GeSe glass, reaction Ge-Se + H2O → Ge-OH + H-Se of one molecule with one Ge-Se bond, attack on the Ge of an GeSe3 unit at one 2.52 Å bond chosen for a low saddle point, leaving Se shared by 2 Ge with a bridging angle of 89° / r2SCAN+rVV10 (remark: a learned potential made the glass; the attacked bond doesn't fully break) / zero-point correction to the reaction energy (from the free gas and the empty glass): -0.02 eV
InGaZnO4 glass, reaction Ga-O + HBr → Ga-Br + H-O of one molecule with one Ga-O bond, at a representative 1.84 Å Ga–O bond, with the attacked Ga coordinated by 4 O, and the leaving O by 2 Ga and 1 Zn at 118° and 122° to that bond / r2SCAN+rVV10 (remark: a learned potential made the glass; other bonds change too; the molecule falls apart with no barrier; the attacked bond doesn't fully break; includes a lasting rearrangement of the glass) / zero-point correction to the reaction energy (from the free gas and the empty glass): 0.17 eV
GeSe2 glass, reaction Se-Se + HCl → Se-Cl + H-Se of one molecule with one Se-Se bond, typical homopolar bond of 2.35 Å, target Se with 1 Se and 1 Ge neighbours, departing Se with 1 Se and 1 Ge neighbours, making 96° with the bond / r2SCAN+rVV10 (remark: a learned potential made the glass; the attacked bond doesn't fully break) / zero-point correction to the reaction energy (from the free gas and the empty glass): 0.04 eV
clean (111) surface of Rh, reaction CCTBA → CO* + C11H10Co2O5* (dissociative adsorption), surface cell area 0.99 nm² / r2SCAN+rVV10 (remark: other bonds change too; r2SCAN+rVV10's magnetism here may be an artefact) / zero-point correction to the reaction energy (from the separated reactants to the product): -0.08 eV